DFT results

## NaP2 in #12
r²SCAN results
cell volume per atom: 21.3 Å^3/atom